According to r²SCAN+D3(BJ), AsP5 (space group Cm) has a min. optical phonon freq. at Γ (imag. as negative) of 88.07 cm⁻¹, an average lattice thermal conductivity at 300 K of 22.08 W m-1 K-1 and an isotropic average of the lattice thermal conductivity tensor at 300 K in the absence of isotopic disorder of 22.08 W m-1 K-1.

At the HSE06 level, InVO4 (space group Cmcm) shows a calculated Eg of 4.73 eV.

According to HSE06, ordered ZnS0.4Se0.2Te0.4 (space group R3m) has a volume per atom of 24.1 A^3/atom.

According to PET-OMat-S+D3(BJ) (machine-learned potential), CsCdP (space group P4/nmm) has a bulk modulus of 25 GPa.